First-principles data

HSE06 run on BiSc(BO3)2 [R-3, no. 148] finished: theoretical band gap = 5.1 eV
HSE06 run on Ca2Ge3O8 [R-3c] finished: theoretical band gap = 3.2 eV
r2SCAN run on Sc3NbCN3 [I-43m, no. 217] finished: theoretical band gap = 0.0 eV
r2SCAN+rVV10 run on rock-salt germanium(II) sulfide finished: theoretical band gap = 0.0 eV; vs expt.: GeS (phase not stated): band gap 1.65 eV (indirect, bulk)
HSE06 run on Ca3Si2Te6 [P-31c, no. 163] finished: theoretical band gap = 2.4 eV
r2SCAN+rVV10 run on Nb2Sn2C [R-3m, no. 166] finished: theoretical band gap = 0.0 eV
HSE06 run on RbTiO3 [P-1] finished: theoretical band gap = 4.7 eV
r2SCAN run on In6Al29P36H3 [P3m1, no. 156] finished: theoretical band gap = 2.1 eV
r2SCAN run on BaLaPd4GeSi3 [P4/mbm] finished: theoretical band gap = 0.0 eV
HSE06 run on Ca5Te4S [R-3m, no. 166] finished: theoretical band gap = 2.2 eV
HSE06 run on In4GeS4 [Pa-3] finished: theoretical band gap = 2.0 eV
r2SCAN run on Ta9Ir8Si8 [F-43m, no. 216], no spin finished: theoretical band gap = 0.0 eV
HSE06 run on KCa4P2I3 [R-3m, no. 166] finished: theoretical band gap = 2.6 eV
r2SCAN run on NaGaGeO4 [I-4, no. 82] finished: theoretical band gap = 4.1 eV
r2SCAN+rVV10 run on Hf3Te2 [I4/mmm] finished: theoretical band gap = 0.0 eV
r2SCAN run on Al2TeO6 [P-31m, no. 162] finished: theoretical band gap = 2.5 eV
HSE06 run on MoAs2Te2 [P3m1] finished: theoretical band gap = 0.9 eV
HSE06 run on La2WO6 [Fddd, no. 70] finished: theoretical band gap = 3.9 eV
HSE06+D3 run on B35C2N35 [Pmm2, no. 25] finished: theoretical band gap = 2.1 eV
r2SCAN+D4 run on Li4Ge(C6H4O2N)(C6H4O3N)3·4H2O [P1] finished: theoretical band gap = 1.0 eV
HSE06 run on AlF4 [I4_1/amd, no. 141] finished: theoretical band gap = 7.1 eV
PBEsol run on Na7O2(PO4) [Pna21] finished: theoretical band gap = 2.2 eV
r2SCAN run on MgPtGa2 [Cmcm] finished: theoretical band gap = 0.0 eV
r2SCAN run on KLaMg3TiSb2TeO15 [P-3, no. 147] finished: theoretical band gap = 2.9 eV